Relaxed structures from a DFT study of the etch step (*N)SiF3 + CH3F(g) → *N(CH3) + SiF4(g) (CH3F breaking the last Si-N back bond; once the site has reacted with 2 HF) on β-Si3N4(0001) with 6.0 F and 6.0 NH per nm²

They can include metastable forms, forms that only their symmetry keeps from distorting, and reference structures, such as a clean host or a free molecule. Many lattices were held, and may come from another functional. Learned potentials proposed many of the starting structures, and made any amorphous part.

A slab (11 F, 29 H, 60 N and 45 Si atoms), relaxed in r2SCAN+rVV10 with the first 60 atoms held:
145
Lattice="13.1581 0 0 -6.5791 11.3953 0 0 0 27.5" pbc="T T F"
H 10.91 0.98 6
H 6.86 1.36 6
H 1.97 1.46 6
H 4.33 4.77 6
H 0.28 5.16 6
H 8.55 5.26 6
H -2.25 8.57 6
H 6.86 8.96 6
H 1.97 9.06 6
H 4.55 1.87 6.36
H -0.66 2.73 6.36
H 9.27 3 6.36
H -2.03 5.66 6.36
H 5.92 6.52 6.36
H 2.69 6.8 6.36
H 4.55 9.46 6.36
H -0.66 10.32 6.36
H -3.89 10.6 6.36
N 8.77 0 7.2
Si 10.49 0.21 7.2
Si 7.73 1.38 7.2
Si 1.52 2.21 7.2
N -0.2 2.39 7.2
N 4.61 2.43 7.2
N 8.75 2.78 7.2
N 2.19 3.8 7.2
Si 3.91 4.01 7.2
Si 1.15 5.18 7.2
Si 8.1 6.01 7.2
N -1.97 6.22 7.2
N 6.38 6.19 7.2
N 2.17 6.58 7.2
N 8.768 7.6 7.2
Si -2.67 7.81 7.2
Si 7.73 8.98 7.2
Si 1.52 9.8 7.2
N -0.2 9.99 7.2
N 4.61 10.02 7.2
N -4.41 10.38 7.2
N 4.39 0 8.65
N 10.98 1.02 8.65
N 1.97 1.37 8.65
N 6.78 1.41 8.65
Si 5.06 1.59 8.65
Si -1.15 2.42 8.65
Si 9.25 3.59 8.65
N -2.19 3.8 8.65
N 4.41 4.82 8.65
N 0.2 5.2 8.65
N 8.55 5.17 8.65
Si -1.52 5.39 8.65
Si 5.43 6.22 8.65
Si 2.67 7.38 8.65
N 4.39 7.6 8.65
N -2.17 8.62 8.65
N 1.97 8.97 8.65
N 6.78 9 8.65
Si 5.06 9.19 8.65
Si -1.15 10.02 8.65
Si -3.91 11.18 8.65
N 8.77 0.005 10.101
Si 10.485 0.203 10.09
Si 7.737 1.39 10.092
Si 1.501 2.206 10.097
N -0.224 2.395 10.102
N 4.634 2.422 10.107
N 8.757 2.797 10.106
Si 3.912 3.998 10.101
Si 1.161 5.177 10.103
Si 8.092 6.005 10.093
N -1.935 6.219 10.111
N 6.362 6.18 10.104
N 2.173 6.59 10.1
N -4.38 7.589 10.105
Si -2.663 7.799 10.094
Si 7.745 8.976 10.089
Si 1.511 9.814 10.088
N -0.215 9.983 10.104
N 4.624 10.017 10.102
N -4.386 10.369 10.098
N 2.197 3.794 10.151
N 10.948 1.026 11.533
N 2.016 1.337 11.453
N 6.793 1.375 11.538
N 8.579 5.196 11.534
N -2.203 8.627 11.536
N 2.003 9.003 11.527
N 6.801 8.975 11.535
Si 5.074 1.585 11.571
Si -1.168 2.412 11.566
Si 9.25 3.604 11.571
N 4.356 4.838 11.552
N 0.238 5.147 11.566
Si -1.487 5.388 11.579
Si 5.421 6.218 11.567
Si 2.67 7.412 11.553
Si 5.085 9.192 11.566
Si -1.148 9.997 11.575
Si -3.895 11.174 11.566
N -2.188 3.807 11.669
N 4.39 7.605 11.661
N -2.175 11.385 11.688
H 2.124 1.934 12.265
N 4.605 2.504 12.946
N 8.696 2.742 12.944
N 6.457 6.188 12.924
N -1.97 6.3 12.943
N 2.121 6.562 12.926
N -0.13 9.929 12.95
N 4.62 10.1 12.94
Si 10.459 0.226 12.977
Si 7.732 1.351 12.977
N -0.209 2.375 12.989
Si 3.96 4.067 13.031
Si 1.157 5.176 13.024
Si 8.138 6.025 12.974
Si -2.686 7.83 12.981
Si 7.734 8.949 12.981
Si 1.555 9.809 12.978
N -4.463 10.342 12.955
H 0.227 1.471 13.149
N -4.375 7.603 13.137
N 2.19 11.393 13.127
N 2.275 3.925 13.492
H 4.752 2.011 13.82
H -0.772 2.589 13.805
H 9.119 3.039 13.817
H -1.926 5.786 13.815
H 5.998 6.429 13.794
H 2.619 6.81 13.774
H 4.655 9.58 13.809
H -0.598 10.165 13.817
H -3.98 10.594 13.809
F 6.767 1.331 14.249
F 8.622 5.197 14.249
F 2.072 8.993 14.248
F 10.912 1.027 14.281
F 4.572 4.895 14.25
F 0.145 5.244 14.252
F -2.223 8.672 14.255
F 6.766 8.922 14.251
F 2.069 1.364 14.468
Si 2.023 2.909 14.828
F 0.714 3.127 15.661
F 3.234 3.061 15.831

A slab (1 C, 12 F, 32 H, 60 N and 45 Si atoms), relaxed in r2SCAN+rVV10 with the first 60 atoms held:
150
Lattice="13.1581 0 0 -6.5791 11.3953 0 0 0 27.5" pbc="T T F"
H 10.91 0.98 6
H 6.86 1.36 6
H 1.97 1.46 6
H 4.33 4.77 6
H 0.28 5.16 6
H 8.55 5.26 6
H -2.25 8.57 6
H 6.86 8.96 6
H 1.97 9.06 6
H 4.55 1.87 6.36
H -0.66 2.73 6.36
H 9.27 3 6.36
H -2.03 5.66 6.36
H 5.92 6.52 6.36
H 2.69 6.8 6.36
H 4.55 9.46 6.36
H -0.66 10.32 6.36
H -3.89 10.6 6.36
N 8.77 0 7.2
Si 10.49 0.21 7.2
Si 7.73 1.38 7.2
Si 1.52 2.21 7.2
N -0.2 2.39 7.2
N 4.61 2.43 7.2
N 8.75 2.78 7.2
N 2.19 3.8 7.2
Si 3.91 4.01 7.2
Si 1.15 5.18 7.2
Si 8.1 6.01 7.2
N -1.97 6.22 7.2
N 6.38 6.19 7.2
N 2.17 6.58 7.2
N 8.768 7.6 7.2
Si -2.67 7.81 7.2
Si 7.73 8.98 7.2
Si 1.52 9.8 7.2
N -0.2 9.99 7.2
N 4.61 10.02 7.2
N -4.41 10.38 7.2
N 4.39 0 8.65
N 10.98 1.02 8.65
N 1.97 1.37 8.65
N 6.78 1.41 8.65
Si 5.06 1.59 8.65
Si -1.15 2.42 8.65
Si 9.25 3.59 8.65
N -2.19 3.8 8.65
N 4.41 4.82 8.65
N 0.2 5.2 8.65
N 8.55 5.17 8.65
Si -1.52 5.39 8.65
Si 5.43 6.22 8.65
Si 2.67 7.38 8.65
N 4.39 7.6 8.65
N -2.17 8.62 8.65
N 1.97 8.97 8.65
N 6.78 9 8.65
Si 5.06 9.19 8.65
Si -1.15 10.02 8.65
Si -3.91 11.18 8.65
N 8.77 0.006 10.102
Si 10.485 0.203 10.09
Si 7.737 1.39 10.092
Si 1.501 2.206 10.097
N -0.225 2.393 10.103
N 4.634 2.422 10.107
N 8.756 2.798 10.107
N 2.197 3.794 10.149
Si 3.912 3.998 10.101
Si 1.16 5.177 10.103
Si 8.092 6.005 10.093
N -1.937 6.219 10.111
N 6.362 6.179 10.103
N 2.172 6.591 10.1
N -4.381 7.59 10.107
Si -2.663 7.799 10.094
Si 7.744 8.976 10.09
Si 1.512 9.814 10.089
N -0.215 9.983 10.105
N 4.623 10.017 10.102
N -4.387 10.37 10.099
N 10.948 1.025 11.534
N 2.017 1.339 11.455
N 6.793 1.374 11.538
N 8.579 5.196 11.535
N -2.205 8.628 11.536
N 2.006 9.006 11.528
N 6.799 8.976 11.536
Si 5.073 1.584 11.57
Si -1.167 2.411 11.568
Si 9.25 3.603 11.571
N 4.356 4.838 11.551
N 0.236 5.141 11.563
Si -1.486 5.385 11.579
Si 5.419 6.218 11.565
Si 2.667 7.411 11.557
Si 5.083 9.191 11.565
Si -1.148 9.997 11.575
Si -3.896 11.175 11.568
N -2.188 3.805 11.673
N 4.389 7.605 11.662
N -2.175 11.384 11.689
H 2.119 1.934 12.269
N 4.603 2.503 12.943
N 8.695 2.742 12.946
N 6.458 6.191 12.921
N -1.973 6.299 12.941
N 2.107 6.566 12.922
N 4.618 10.099 12.94
Si 10.458 0.226 12.978
Si 7.731 1.351 12.977
N -0.208 2.373 12.99
Si 3.96 4.066 13.029
Si 1.154 5.177 13.024
Si 8.139 6.026 12.972
Si -2.686 7.83 12.98
Si 7.733 8.95 12.982
Si 1.555 9.808 12.979
N -0.13 9.927 12.951
N -4.468 10.346 12.958
N -4.376 7.604 13.14
N 2.189 11.393 13.133
H 0.23 1.471 13.156
N 2.277 3.927 13.49
H 4.742 2.007 13.817
H -0.764 2.6 13.808
H 9.126 3.034 13.816
H -1.92 5.789 13.815
H 5.998 6.438 13.789
H 2.563 6.808 13.797
H 4.638 9.571 13.805
H -0.598 10.168 13.817
H -3.985 10.599 13.813
F 4.593 4.88 14.248
F 0.125 5.222 14.237
F 10.913 1.024 14.283
F 6.765 1.332 14.25
F 8.616 5.2 14.252
F -2.223 8.672 14.255
F 6.766 8.92 14.254
F 2.075 8.996 14.253
F 2.088 1.389 14.498
Si 2.032 2.939 14.846
F 0.716 3.144 15.674
F 2.434 6.13 15.817
F 3.238 3.101 15.855
H 4.337 6.795 16.04
C 3.412 6.73 16.617
H 3.057 7.723 16.895
H 3.562 6.105 17.498

A slab (1 C, 12 F, 32 H, 60 N and 45 Si atoms), relaxed in r2SCAN+rVV10 with the first 60 atoms held:
150
Lattice="13.1581 0 0 -6.5791 11.3953 0 0 0 27.5" pbc="T T F"
H 10.91 0.98 6
H 6.86 1.36 6
H 1.97 1.46 6
H 4.33 4.77 6
H 0.28 5.16 6
H 8.55 5.26 6
H -2.25 8.57 6
H 6.86 8.96 6
H 1.97 9.06 6
H 4.55 1.87 6.36
H -0.66 2.73 6.36
H 9.27 3 6.36
H -2.03 5.66 6.36
H 5.92 6.52 6.36
H 2.69 6.8 6.36
H 4.55 9.46 6.36
H -0.66 10.32 6.36
H -3.89 10.6 6.36
N 8.77 0 7.2
Si 10.49 0.21 7.2
Si 7.73 1.38 7.2
Si 1.52 2.21 7.2
N -0.2 2.39 7.2
N 4.61 2.43 7.2
N 8.75 2.78 7.2
N 2.19 3.8 7.2
Si 3.91 4.01 7.2
Si 1.15 5.18 7.2
Si 8.1 6.01 7.2
N -1.97 6.22 7.2
N 6.38 6.19 7.2
N 2.17 6.58 7.2
N 8.768 7.6 7.2
Si -2.67 7.81 7.2
Si 7.73 8.98 7.2
Si 1.52 9.8 7.2
N -0.2 9.99 7.2
N 4.61 10.02 7.2
N -4.41 10.38 7.2
N 4.39 0 8.65
N 10.98 1.02 8.65
N 1.97 1.37 8.65
N 6.78 1.41 8.65
Si 5.06 1.59 8.65
Si -1.15 2.42 8.65
Si 9.25 3.59 8.65
N -2.19 3.8 8.65
N 4.41 4.82 8.65
N 0.2 5.2 8.65
N 8.55 5.17 8.65
Si -1.52 5.39 8.65
Si 5.43 6.22 8.65
Si 2.67 7.38 8.65
N 4.39 7.6 8.65
N -2.17 8.62 8.65
N 1.97 8.97 8.65
N 6.78 9 8.65
Si 5.06 9.19 8.65
Si -1.15 10.02 8.65
Si -3.91 11.18 8.65
N 8.773 0.002 10.101
Si 10.488 0.2 10.089
Si 7.741 1.387 10.089
Si 1.501 2.21 10.097
N -0.225 2.391 10.1
N 4.636 2.419 10.106
N 8.753 2.799 10.106
N 2.199 3.795 10.143
Si 3.915 3.998 10.104
Si 1.16 5.177 10.103
Si 8.09 6.009 10.092
N -1.941 6.219 10.109
N 6.362 6.187 10.105
N 2.173 6.589 10.099
N -4.383 7.594 10.106
Si -2.664 7.799 10.093
Si 7.742 8.981 10.092
Si 1.513 9.811 10.089
N -0.214 9.98 10.103
N 4.625 10.014 10.104
N -4.392 10.378 10.103
N 10.949 1.025 11.531
N 2.02 1.351 11.466
N 6.8 1.364 11.535
N 8.573 5.202 11.538
N -2.203 8.624 11.537
N 2.003 9 11.528
N 6.801 8.988 11.544
Si 5.083 1.577 11.564
Si -1.172 2.418 11.561
Si 9.244 3.609 11.569
N 4.374 4.828 11.557
N 0.233 5.147 11.557
Si -1.484 5.387 11.576
Si 5.419 6.215 11.569
Si 2.658 7.4 11.561
Si 5.079 9.188 11.569
Si -1.145 9.991 11.573
Si -3.894 11.186 11.567
N -2.197 3.81 11.663
N 4.383 7.6 11.669
N -2.173 11.378 11.686
H 2.179 1.988 12.243
N 4.62 2.48 12.938
N 8.691 2.744 12.944
N 6.452 6.195 12.932
N -1.962 6.298 12.947
N 2.094 6.543 12.922
N -0.127 9.927 12.95
N 4.616 10.097 12.943
Si 10.46 0.225 12.97
Si 7.733 1.349 12.976
N -0.214 2.427 12.966
Si 3.967 4.04 13.028
Si 1.166 5.118 13.018
Si 8.133 6.033 12.975
Si -2.681 7.825 12.979
Si 7.739 8.962 12.986
Si 1.559 9.806 12.979
N -4.457 10.362 12.972
N -4.373 7.611 13.139
N 2.194 11.392 13.133
H 0.308 1.583 13.166
N 2.305 3.906 13.436
H 4.726 1.97 13.807
H -0.737 2.687 13.793
H 9.11 3.049 13.816
H -1.91 5.783 13.819
H 5.988 6.429 13.801
H 2.618 6.759 13.764
H 4.58 9.558 13.802
H -0.593 10.176 13.815
H -3.868 10.505 13.786
F 2.079 8.992 14.248
F 10.917 1.036 14.277
F 6.775 1.325 14.255
H 2.162 1.95 14.315
F 4.604 4.802 14.288
F 0.15 5.14 14.256
F 8.619 5.207 14.252
F -2.228 8.679 14.253
F 6.782 8.93 14.269
C 2.115 3.009 14.596
H 1.151 3.186 15.067
F 0.302 0.258 15.298
H 2.884 3.186 15.357
F 4.824 10.232 15.984
Si 5.917 11.242 16.46
F 11.824 1.13 17.042
F 6.766 10.561 17.581

A slab (1 C, 12 F, 32 H, 60 N and 45 Si atoms), relaxed in r2SCAN+rVV10 with the first 60 atoms held:
150
Lattice="13.1581 0 0 -6.5791 11.3953 0 0 0 27.5" pbc="T T F"
H 10.91 0.98 6
H 6.86 1.36 6
H 1.97 1.46 6
H 4.33 4.77 6
H 0.28 5.16 6
H 8.55 5.26 6
H -2.25 8.57 6
H 6.86 8.96 6
H 1.97 9.06 6
H 4.55 1.87 6.36
H -0.66 2.73 6.36
H 9.27 3 6.36
H -2.03 5.66 6.36
H 5.92 6.52 6.36
H 2.69 6.8 6.36
H 4.55 9.46 6.36
H -0.66 10.32 6.36
H -3.89 10.6 6.36
N 8.77 0 7.2
Si 10.49 0.21 7.2
Si 7.73 1.38 7.2
Si 1.52 2.21 7.2
N -0.2 2.39 7.2
N 4.61 2.43 7.2
N 8.75 2.78 7.2
N 2.19 3.8 7.2
Si 3.91 4.01 7.2
Si 1.15 5.18 7.2
Si 8.1 6.01 7.2
N -1.97 6.22 7.2
N 6.38 6.19 7.2
N 2.17 6.58 7.2
N 8.768 7.6 7.2
Si -2.67 7.81 7.2
Si 7.73 8.98 7.2
Si 1.52 9.8 7.2
N -0.2 9.99 7.2
N 4.61 10.02 7.2
N -4.41 10.38 7.2
N 4.39 0 8.65
N 10.98 1.02 8.65
N 1.97 1.37 8.65
N 6.78 1.41 8.65
Si 5.06 1.59 8.65
Si -1.15 2.42 8.65
Si 9.25 3.59 8.65
N -2.19 3.8 8.65
N 4.41 4.82 8.65
N 0.2 5.2 8.65
N 8.55 5.17 8.65
Si -1.52 5.39 8.65
Si 5.43 6.22 8.65
Si 2.67 7.38 8.65
N 4.39 7.6 8.65
N -2.17 8.62 8.65
N 1.97 8.97 8.65
N 6.78 9 8.65
Si 5.06 9.19 8.65
Si -1.15 10.02 8.65
Si -3.91 11.18 8.65
N 8.771 0.005 10.102
Si 10.487 0.202 10.092
Si 7.739 1.391 10.092
Si 1.501 2.208 10.096
N -0.225 2.396 10.103
N 4.634 2.422 10.105
N 8.758 2.798 10.108
Si 3.913 3.999 10.103
Si 1.161 5.179 10.104
Si 8.089 6.004 10.094
N -1.936 6.217 10.112
N 6.361 6.177 10.102
N 2.172 6.592 10.099
N -4.382 7.588 10.106
Si -2.664 7.797 10.094
Si 7.743 8.976 10.091
Si 1.512 9.814 10.089
N -0.214 9.982 10.102
N 4.625 10.018 10.101
N -4.387 10.369 10.097
N 2.197 3.795 10.153
N 10.954 1.019 11.538
N 2.015 1.338 11.452
N 6.794 1.376 11.538
N 8.569 5.196 11.541
N -2.204 8.623 11.536
N 1.997 9.003 11.53
N 6.802 8.984 11.54
Si 5.075 1.579 11.564
Si -1.168 2.41 11.569
Si 9.249 3.607 11.573
N 4.363 4.833 11.558
N 0.243 5.156 11.572
Si -1.484 5.387 11.581
Si 5.42 6.22 11.565
Si 2.672 7.415 11.551
N 4.39 7.606 11.642
Si 5.084 9.192 11.565
Si -1.151 9.995 11.569
Si -3.894 11.176 11.561
N -2.187 3.807 11.672
N -2.175 11.382 11.675
H 2.128 1.933 12.265
N 4.593 2.486 12.939
N 8.698 2.741 12.946
N 6.446 6.208 12.928
N -1.972 6.298 12.945
N 2.141 6.568 12.929
N -0.139 9.935 12.946
N 4.608 10.083 12.945
Si 10.459 0.214 12.98
Si 7.733 1.351 12.977
N -0.205 2.373 12.99
Si 3.971 4.055 13.034
Si 1.169 5.193 13.028
Si 8.125 6.031 12.977
Si -2.688 7.828 12.981
Si 7.738 8.959 12.985
Si 1.544 9.809 12.981
N -4.454 10.347 12.953
H 0.228 1.467 13.148
N -4.378 7.606 13.139
N 2.188 11.391 13.13
N 2.282 3.937 13.502
H 2.702 6.789 13.749
H 4.743 1.991 13.812
H -0.77 2.585 13.806
H 9.129 3.031 13.817
H -1.937 5.781 13.815
H 5.98 6.542 13.766
H 4.564 9.513 13.786
H -0.609 10.169 13.812
H -3.968 10.6 13.805
F 10.913 1.021 14.283
F 6.767 1.335 14.25
F 4.614 4.828 14.271
F 8.61 5.203 14.253
F 0.156 5.26 14.257
F -2.223 8.67 14.257
F 2.029 9.005 14.269
F 6.796 8.952 14.273
F 2.092 1.379 14.488
Si 2.011 2.925 14.835
F 4.391 7.559 14.827
F 0.683 3.124 15.647
F 3.188 3.104 15.877
C 4.433 7.392 16.225
H 4.421 6.321 16.43
H 3.556 7.886 16.644
H 5.354 7.852 16.584

A slab (1 C, 12 F, 32 H, 60 N and 45 Si atoms), relaxed in r2SCAN+rVV10 with the first 60 atoms held:
150
Lattice="13.1581 0 0 -6.5791 11.3953 0 0 0 27.5" pbc="T T F"
H 10.91 0.98 6
H 6.86 1.36 6
H 1.97 1.46 6
H 4.33 4.77 6
H 0.28 5.16 6
H 8.55 5.26 6
H -2.25 8.57 6
H 6.86 8.96 6
H 1.97 9.06 6
H 4.55 1.87 6.36
H -0.66 2.73 6.36
H 9.27 3 6.36
H -2.03 5.66 6.36
H 5.92 6.52 6.36
H 2.69 6.8 6.36
H 4.55 9.46 6.36
H -0.66 10.32 6.36
H -3.89 10.6 6.36
N 8.77 0 7.2
Si 10.49 0.21 7.2
Si 7.73 1.38 7.2
Si 1.52 2.21 7.2
N -0.2 2.39 7.2
N 4.61 2.43 7.2
N 8.75 2.78 7.2
N 2.19 3.8 7.2
Si 3.91 4.01 7.2
Si 1.15 5.18 7.2
Si 8.1 6.01 7.2
N -1.97 6.22 7.2
N 6.38 6.19 7.2
N 2.17 6.58 7.2
N 8.768 7.6 7.2
Si -2.67 7.81 7.2
Si 7.73 8.98 7.2
Si 1.52 9.8 7.2
N -0.2 9.99 7.2
N 4.61 10.02 7.2
N -4.41 10.38 7.2
N 4.39 0 8.65
N 10.98 1.02 8.65
N 1.97 1.37 8.65
N 6.78 1.41 8.65
Si 5.06 1.59 8.65
Si -1.15 2.42 8.65
Si 9.25 3.59 8.65
N -2.19 3.8 8.65
N 4.41 4.82 8.65
N 0.2 5.2 8.65
N 8.55 5.17 8.65
Si -1.52 5.39 8.65
Si 5.43 6.22 8.65
Si 2.67 7.38 8.65
N 4.39 7.6 8.65
N -2.17 8.62 8.65
N 1.97 8.97 8.65
N 6.78 9 8.65
Si 5.06 9.19 8.65
Si -1.15 10.02 8.65
Si -3.91 11.18 8.65
N 8.772 0.007 10.097
Si 10.488 0.201 10.091
Si 7.741 1.392 10.09
Si 1.499 2.207 10.1
N -0.225 2.395 10.1
N 4.634 2.42 10.1
N 8.756 2.802 10.107
Si 3.916 3.997 10.107
Si 1.162 5.18 10.102
Si 8.087 6.006 10.095
N -1.938 6.217 10.112
N 6.358 6.179 10.106
N 2.173 6.592 10.1
N 8.774 7.591 10.107
Si -2.666 7.796 10.093
Si 7.741 8.979 10.093
Si 1.513 9.817 10.087
N -0.213 9.979 10.101
N 4.625 10.016 10.102
N -4.389 10.372 10.099
N 2.199 3.795 10.162
N 10.953 1.019 11.535
N 2.014 1.339 11.462
N 6.796 1.374 11.532
N 8.567 5.201 11.543
N -2.201 8.617 11.537
N 2.001 9.01 11.528
N 6.803 8.997 11.546
Si 5.078 1.566 11.551
Si -1.17 2.41 11.566
Si 9.245 3.61 11.574
N 4.37 4.824 11.57
N 0.242 5.16 11.567
Si -1.486 5.385 11.579
Si 5.417 6.219 11.571
Si 2.666 7.42 11.552
N 4.387 7.604 11.647
Si 5.081 9.193 11.569
Si -1.147 9.987 11.568
Si -3.893 11.177 11.562
N -2.192 3.808 11.667
N -2.174 11.371 11.67
H 2.143 1.946 12.268
N 4.569 2.451 12.914
N 8.69 2.747 12.946
N 6.441 6.209 12.937
N 2.11 6.588 12.931
N -0.135 9.934 12.945
N 4.603 10.085 12.947
Si 10.463 0.222 12.981
Si 7.728 1.354 12.977
N -0.196 2.42 12.959
Si 3.982 4.024 13.038
Si 1.171 5.187 13.016
Si 8.121 6.037 12.98
N -1.964 6.294 12.951
Si -2.685 7.822 12.981
Si 7.739 8.969 12.992
Si 1.55 9.816 12.981
N -4.45 10.366 12.974
N 8.769 0.004 13.131
N -4.377 7.613 13.14
H 0.312 1.567 13.159
N 2.303 3.966 13.546
H 2.681 6.792 13.748
H 4.58 1.919 13.776
H -0.697 2.688 13.797
H 9.127 3.031 13.815
H -1.964 5.763 13.814
H 5.976 6.538 13.778
H 4.557 9.516 13.788
H -0.602 10.182 13.809
H -3.852 10.504 13.783
F 6.759 1.335 14.245
F 10.921 1.035 14.275
F 4.652 4.734 14.307
F 0.167 5.189 14.269
F 8.616 5.212 14.254
F -2.226 8.676 14.252
F 2.037 9.015 14.27
F 6.793 8.952 14.275
F 4.369 7.52 14.819
Si 2.114 3.464 15.157
F 3.238 2.399 15.497
F 0.761 2.756 15.533
F 2.291 4.641 16.193
C 4.254 7.474 16.225
H 4.173 6.427 16.515
H 3.356 8.028 16.498
H 5.148 7.936 16.643

A slab (1 C, 12 F, 32 H, 60 N and 45 Si atoms), relaxed in r2SCAN+rVV10 with the first 60 atoms held:
150
Lattice="13.1581 0 0 -6.5791 11.3953 0 0 0 27.5" pbc="T T F"
H 10.91 0.98 6
H 6.86 1.36 6
H 1.97 1.46 6
H 4.33 4.77 6
H 0.28 5.16 6
H 8.55 5.26 6
H -2.25 8.57 6
H 6.86 8.96 6
H 1.97 9.06 6
H 4.55 1.87 6.36
H -0.66 2.73 6.36
H 9.27 3 6.36
H -2.03 5.66 6.36
H 5.92 6.52 6.36
H 2.69 6.8 6.36
H 4.55 9.46 6.36
H -0.66 10.32 6.36
H -3.89 10.6 6.36
N 8.77 0 7.2
Si 10.49 0.21 7.2
Si 7.73 1.38 7.2
Si 1.52 2.21 7.2
N -0.2 2.39 7.2
N 4.61 2.43 7.2
N 8.75 2.78 7.2
N 2.19 3.8 7.2
Si 3.91 4.01 7.2
Si 1.15 5.18 7.2
Si 8.1 6.01 7.2
N -1.97 6.22 7.2
N 6.38 6.19 7.2
N 2.17 6.58 7.2
N 8.768 7.6 7.2
Si -2.67 7.81 7.2
Si 7.73 8.98 7.2
Si 1.52 9.8 7.2
N -0.2 9.99 7.2
N 4.61 10.02 7.2
N -4.41 10.38 7.2
N 4.39 0 8.65
N 10.98 1.02 8.65
N 1.97 1.37 8.65
N 6.78 1.41 8.65
Si 5.06 1.59 8.65
Si -1.15 2.42 8.65
Si 9.25 3.59 8.65
N -2.19 3.8 8.65
N 4.41 4.82 8.65
N 0.2 5.2 8.65
N 8.55 5.17 8.65
Si -1.52 5.39 8.65
Si 5.43 6.22 8.65
Si 2.67 7.38 8.65
N 4.39 7.6 8.65
N -2.17 8.62 8.65
N 1.97 8.97 8.65
N 6.78 9 8.65
Si 5.06 9.19 8.65
Si -1.15 10.02 8.65
Si -3.91 11.18 8.65
N 8.77 0.005 10.1
Si 10.485 0.203 10.09
Si 7.737 1.39 10.092
Si 1.501 2.206 10.097
N -0.224 2.393 10.103
N 4.635 2.422 10.107
N 8.757 2.797 10.106
N 2.197 3.794 10.149
Si 3.912 3.998 10.1
Si 1.161 5.177 10.103
Si 8.092 6.006 10.093
N -1.937 6.219 10.111
N 6.362 6.18 10.103
N 2.172 6.59 10.101
N -4.381 7.59 10.105
Si -2.663 7.799 10.094
Si 7.744 8.976 10.09
Si 1.512 9.814 10.089
N -0.215 9.982 10.104
N 4.624 10.017 10.102
N -4.387 10.37 10.099
N 10.947 1.026 11.533
N 2.017 1.339 11.455
N 6.793 1.374 11.538
N 8.579 5.196 11.535
N -2.205 8.629 11.536
N 2.005 9.005 11.527
N 6.8 8.975 11.536
Si 5.074 1.585 11.57
Si -1.168 2.412 11.567
Si 9.25 3.604 11.571
N 4.356 4.839 11.551
N 0.237 5.14 11.562
Si -1.486 5.387 11.578
Si 5.42 6.219 11.565
Si 2.666 7.41 11.558
Si 5.083 9.191 11.565
Si -1.148 9.997 11.575
Si -3.896 11.175 11.567
N -2.189 3.806 11.67
N 4.388 7.604 11.663
N -2.175 11.385 11.689
H 2.119 1.935 12.268
N 4.607 2.505 12.944
N 8.695 2.742 12.945
N 6.458 6.19 12.922
N -1.97 6.301 12.941
N 2.106 6.564 12.925
N 4.621 10.101 12.94
Si 10.458 0.227 12.976
Si 7.731 1.351 12.977
N -0.21 2.374 12.99
Si 3.959 4.067 13.027
Si 1.153 5.173 13.024
Si 8.139 6.026 12.973
Si -2.685 7.831 12.98
Si 7.734 8.95 12.982
Si 1.556 9.808 12.979
N -0.13 9.927 12.951
N -4.467 10.345 12.957
N -4.375 7.604 13.138
N 2.19 11.393 13.13
H 0.227 1.472 13.158
N 2.276 3.921 13.484
H 4.739 2.006 13.817
H -0.766 2.603 13.807
H 9.127 3.033 13.815
H -1.9 5.798 13.818
H 5.998 6.435 13.791
H 2.562 6.811 13.798
H 4.646 9.577 13.807
H -0.597 10.166 13.817
H -3.988 10.603 13.812
F 4.584 4.887 14.248
F 0.12 5.211 14.234
F 2.077 8.995 14.25
F 10.911 1.027 14.282
F 6.766 1.33 14.251
F 8.616 5.2 14.253
F -2.224 8.672 14.257
F 6.767 8.92 14.254
F 2.082 1.383 14.49
Si 2.033 2.933 14.839
F 0.728 3.141 15.683
F 3.253 3.079 15.838
F 2.339 5.963 15.85
H 4.025 7.028 16.224
C 3.404 6.27 16.705
H 3.977 5.359 16.876
H 2.987 6.656 17.636
